Simulation summary

Within HSE06, cubic SrZrO<sub>3</sub> is found to have a theoretical E<sub>gap</sub> of 4.83 eV.